Computed values

the Σ73 (981)[-111] symmetric tilt grain boundary in fcc Cu was studied in DFT-r2SCAN (remark: a lower structure may exist; may depend on the cell's size), where its largest interstitial void radius, measured to the nearest nucleus equals 1.93 Å. PH3 at the CH3-terminated Si(111) surface, one CH3 per topmost Si (molecularly adsorbed at 0.87 per nm²) was studied in rev-vdW-DF2//r2SCAN+rVV10 (remark: not checked against measurements), where its adsorption energy E_ads (negative = exothermic) equals -0.14 eV. Within DFT-PBEsol, the band of the wag of NH2 bonded to Hf and Si (the higher in wavenumber of 2 such; one mode per cell) at the reacting site after the step N-H* + Hf(OMe)4 → N-Hf(OMe)3* + MeOH on β-Si3N4(0001) with 6.0 NH2 and 6.0 NH per nm² (1.5 nm² cell) (remark: such values missed their lab check in r2SCAN+rVV10; the product may have lower forms) is found to have a harmonic frequency of 847 1/cm. the gas-phase dissociative electron attachment e⁻ + SbH2(NEtMe) → SbH2 + NEtMe⁻ was studied in CCSD(T)//ωB97X-D3(BJ) (remark: not checked against measurements), where its thermochemical reaction threshold ΔE(0 K) equals 1.43 eV. The reaction [C6H5N]H* + HfCl4 → [C6H5N]HfCl3* + HCl at a full inhibitor layer of aniline (bound by aniline + OH* → C6H6N* + H2O; 3.6 per nm²) on native cobalt oxide, modelled as wurtzite CoO(0001) with 5.7 bridging OH/nm² (in-plane cell area 1.40 nm²) was studied in HSE06-D3(BJ)//r2SCAN+rVV10 (remark: not checked against measurements; from a constrained structure, not a true saddle; the products lie above the transition state), where its ΔE‡ relative to the separated reactants equals 0.86 eV. an isolated system of one neutral hydrogen atom and one neutral manganese atom (CM-frame energies, classical scattering off the repulsive wall of the lowest electronic state found) was studied in scalar-relativistic ωB97M-V (remark: not checked against measurements), where its transport cross-section σtr at E = 100 eV equals 0.765 Å², its transport cross-section σtr at E = 300 eV equals 0.353 Å², its transport cross-section σtr at E = 1000 eV equals 0.119 Å² and its transport cross-section σtr at E = 3000 eV equals 0.0335 Å². Within r2SCAN-D4/SMD//B3LYP-D4, the aqueous cleavage of the Si-Ge bond of Si(GeH3)2F-GeH3 (a cluster model of SiGe) by OH⁻ (3 further explicit waters, etchant at 1 mol/L, associative path) (remark: this method missed its lab check) is found to have a ΔG of the reactant complex vs. separated reactants (25 °C) of 29.8 kJ mol⁻¹, a Gibbs free energy of the first transition state (Si-O bond formation and 2 H transfers) relative to the separated reactants at 25 °C of 29.6 kJ mol⁻¹, a ΔG of the first intermediate (adduct) vs. separated reactants at 25 °C of -19.8 kJ mol⁻¹, a Gibbs energy of the 2nd intermediate with respect to the infinitely separated reactants at 25 °C (bond ruptured, new group attached to the centre) of -15.5 kJ mol⁻¹, a ΔG(TS3, H transfer) vs. separated reactants at 25 °C of -19.4 kJ mol⁻¹ and a free energy of the product complex with respect to the isolated reactants at 25 °C of -90.7 kJ mol⁻¹. fluorine incorporated in place of oxygen in an amorphous InGaZnO4 network quenched at 270 kelvin per picosecond (parent site O, CN = 4: Ga 1.89 Å, Zn 2.04 Å, Zn 2.04 Å, Zn 2.10 Å, Fermi level: CBM, references: ½F2, ½O2) was studied in DFT-r2SCAN (remark: a learned potential made the glass; not checked against measurements; one site in one model; may include the glass's own relaxation; in a larger cell the conduction band may take its electrons; includes a lasting rearrangement of the glass), where its E_form, charge state -1 equals 0.46 eV. Within PBE0-D3(BJ)/SMD//B3LYP-D4 with no outer waters and a literature proton hydration energy, the loss of H⁺ from [MoO3(C2H4NO2)(H2O)]⁻ to give [MoO3(C2H4NO2)(OH)]²⁻ in aqueous solution (ligand, in any protonation state: glycinate) (remark: the same calculation in ωB97M-V/SMD missed its lab check; the method's mean absolute error on like measurements is 4.1 log units) is found to have a −log Ka at 25 °C of 12.5. the gas-phase dissociation HCOOMe⁺ → O2CH + CH3⁺ (parent molecule: methyl formate) was studied in ωB97M-V//ωB97X-D3(BJ) (remark: not checked against measurements), where its 0 K dissociation energy equals 2.95 eV. Within DFT (LDA), B3 (zinc blende) Al0.75Sc0.25N containing 18.8 at.% substitutional Be (cation-site basis) and 6.25% compensating V_N (N-site basis) (σ = 0, single SQS configuration, Al27Sc12Be9N45) (remark: not checked against measurements) is found to have a lattice parameter a of 4.367 Å. The reaction In* + CH3OH(g) → In(OCH3)* + H* (on O) at a top In atom (originally bonded to 5 O) on bare bixbyite In2O3(111) (1.78 nm² cell) was studied in rev-vdW-DF2//r2SCAN+rVV10 (remark: not checked against measurements; a state may be metastable), where its ligand uptake energy (negative = exothermic) equals -0.51 eV. Mg/Si co-substituted wurtzite GaN with cation-site fractions of 8.33% Mg and 8.33% Si (σ = 0, single SQS configuration, Ga40Mg4Si4N48) was studied in DFT-PBEsol (remark: not checked against measurements), where its c-axis longitudinal speed of sound under open-circuit conditions equals 8.06 km s⁻¹. Within DFT-HSE06, an Ag substitutional on Ga in α-gallium mononitride (lowest-energy structure taken separately for each charge) (remark: not checked against measurements) is found to have a relaxation volume in charge state -2 with the Fermi level at the valence band maximum of 9.7 Å³, a relaxation volume of the defect with charge -2, electron chemical potential at the CBM of -2.5 Å³, a change in formation energy per unit tensile biaxial strain in the (001) plane for charge state -2 with the Fermi level at the valence band maximum of -133 meV/% and a strain coefficient of the formation energy for uniaxial stress along [100], tension positive, charge state q = -2, EF = VBM of -45 meV/%. Within DD-PBE0, O-site N in amorphous In-Zn mixed oxide ([In]:[Zn] = 2:1) (on a fourfold-coordinated O site with In (2.11, 2.14, 2.16 Å) and Zn (2.39 Å) neighbors in the pristine host) (remark: a learned potential made the glass; not checked against measurements, and a related check on crystals missed; one site in one model) is found to have a (-1/+1) transition level below the conduction band of 0.31 eV and a (-1/+1) transition level above the valence band of 2.28 eV. Within harmonic transition-state theory on RPBE//rev-vdW-DF2, MoOCl4(a) → MoCl4(a) + O(a) on Si-terminated t-MoSi2(112) predosed to a coverage of 19.4 Mo atoms/nm² (slab cell with a surface area of 1.24 nm²) (remark: the surface itself rearranges; the layer rearranges into a lower form than its reference; an adsorbed state may be short-lived; it may split as it lands; the barrier may be far too high, as the path may not begin at the reactant's lowest pose; only an estimate, as no saddle converged; may be too fast, as any rise to the separated fragments isn't counted) is found to have a log10 of the forward rate coefficient in s⁻¹ at 200 °C of 10.0, a log10 of the forward rate coefficient in s⁻¹ at 300 °C of 10.5 and a log10 of the forward rate coefficient in s⁻¹ at 400 °C of 10.9.